First-principles data

DFT (PBEsol) run on cubic perovskite LaAlO3, -4.5% axial strain in the [111] direction finished: lowest optical phonon at the zone centre (negative if imaginary) = 142.6 cm⁻¹
MACE-MPA-0 (machine-learned potential) run on ordered CdS0.5Te0.5 (P3m1) finished: lowest optical phonon at the zone centre (negative if imaginary) = 35.79 cm⁻¹
DFT (PBE) run on ordered Mg0.75Zn0.25Se (P-43m) finished: lowest optical phonon at the zone centre (negative if imaginary) = 77.07 cm⁻¹, mean electronic relative permittivity = 5.200, long-wavelength refractive index (mean over directions) = 2.280, birefringence (extraordinary less ordinary index) = 0.000
PET-MAD-S 1.6 (machine-learned potential) run on rock-salt TiN (Fm-3m), +1.5% shear strain between [001] and [110] finished: lowest optical phonon at the zone centre (negative if imaginary) = 534.2 cm⁻¹
PET-OMAD-S (machine-learned potential) run on WTeSe, sheet finished: lowest optical phonon at the zone centre (negative if imaginary) = 84.16 cm⁻¹
DFT (PBEsol) run on ZnAl2O4, sheet finished: lowest optical phonon at the zone centre (negative if imaginary) = 66.73 cm⁻¹
rev-vdW-DF2 run on 2H-MoTe2 (P63/mmc), +2% biaxial strain in the (0001) plane, other dimensions held finished: lowest optical phonon at the zone centre (negative if imaginary) = 23.50 cm⁻¹
PBE+D3(BJ) run on ordered In0.5Ga0.5Te (P63mc) finished: lowest optical phonon at the zone centre (negative if imaginary) = 18.09 cm⁻¹
PET-MAD-S 1.6 (machine-learned potential) run on CuInNF (P3m1) finished: lowest optical phonon at the zone centre (negative if imaginary) = -108.6 cm⁻¹
DFT (PBEsol) run on Si2N2O (Cmc21) finished: lowest optical phonon at the zone centre (negative if imaginary) = 175.5 cm⁻¹
PET-OMat-S (machine-learned potential) run on fluorite-type CoSi2 (Fm-3m) finished: lowest optical phonon at the zone centre (negative if imaginary) = 318.8 cm⁻¹
PBE+D3(BJ) run on 4H-ZnS, ε_biax = -2.25% in the (0001) plane finished: lowest optical phonon at the zone centre (negative if imaginary) = 59.88 cm⁻¹
SevenNet-0 (machine-learned potential) run on 2H-InAs, ε_biax = -2% in the (0001) plane finished: lowest optical phonon at the zone centre (negative if imaginary) = 41.01 cm⁻¹
GFN1-xTB (tight binding) run on In3P2As (Cc) finished: lowest optical phonon at the zone centre (negative if imaginary) = 34.14 cm⁻¹
PET-OMat-S (machine-learned potential) run on ScBN2 (R3m) finished: lowest optical phonon at the zone centre (negative if imaginary) = -112.5 cm⁻¹
DFT (PBEsol) run on InGa2As3 (Imm2), under biaxial strain of +1% in the (010) plane, other dimensions fixed finished: lowest optical phonon at the zone centre (negative if imaginary) = 58.91 cm⁻¹
MACE-MPA-0 (machine-learned potential) run on RuNiAl2 (P4/mmm), ε_biax = -0.8% in the (001) plane finished: lowest optical phonon at the zone centre (negative if imaginary) = 154.4 cm⁻¹
DFT (PBEsol) run on GaAlO3 (R3c) finished: lowest optical phonon at the zone centre (negative if imaginary) = 189.2 cm⁻¹, mean electronic relative permittivity = 3.801, long-wavelength refractive index (mean over directions) = 1.950, birefringence (extraordinary less ordinary index) = -0.029
DFT (r2SCAN) run on Au3AsS3 (R3m) finished: lowest optical phonon at the zone centre (negative if imaginary) = -80.85 cm⁻¹
DFT (PBE) run on Ag2CeAs2 (P-3m1), ε_biax = -0.5% in the (10-10) plane finished: lowest optical phonon at the zone centre (negative if imaginary) = 68.91 cm⁻¹
SevenNet-l3i5 (machine-learned potential) run on W2CuNiAl8 (P4/mmm) finished: lowest optical phonon at the zone centre (negative if imaginary) = 64.94 cm⁻¹
DFT (PBEsol) run on NbTe2, sheet finished: lowest optical phonon at the zone centre (negative if imaginary) = 92.63 cm⁻¹
PET-OMAD-S (machine-learned potential) run on YCl3, atomically thin sheet, biaxial in-plane strain ε = -0.75% finished: lowest optical phonon at the zone centre (negative if imaginary) = 49.66 cm⁻¹
DFT (PBE) run on MgAuAl (F-43m) finished: lowest optical phonon at the zone centre (negative if imaginary) = 185.3 cm⁻¹
SevenNet-l3i5+D3(BJ) (machine-learned potential) run on HfZrGe2O8 (I-4) finished: lowest optical phonon at the zone centre (negative if imaginary) = 142.1 cm⁻¹
DFT (LDA) run on ZrTiN2I2 (Pmm2) finished: lowest optical phonon at the zone centre (negative if imaginary) = 42.28 cm⁻¹
rigid-ion Morse (force field) run on SnGeO4 (Cmmm), +0.5% uniaxial strain along [100] finished: lowest optical phonon at the zone centre (negative if imaginary) = 169.8 cm⁻¹
SevenNet-l3i5 (machine-learned potential) run on Sc2SnO5 (Pnma) finished: lowest optical phonon at the zone centre (negative if imaginary) = 37.27 cm⁻¹
DFT (LDA) run on Sc2Te2Se (I-4m2) finished: lowest optical phonon at the zone centre (negative if imaginary) = -43.78 cm⁻¹
PW91 run on In3AlAs3Bi (Amm2) finished: lowest optical phonon at the zone centre (negative if imaginary) = 18.54 cm⁻¹
SevenNet-0 (machine-learned potential) run on FePI (Pmn21) finished: lowest optical phonon at the zone centre (negative if imaginary) = 84.14 cm⁻¹
rVV10 run on ZrS3 (P21/m), under biaxial strain of +2% in the (001) plane, other dimensions fixed finished: lowest optical phonon at the zone centre (negative if imaginary) = 73.60 cm⁻¹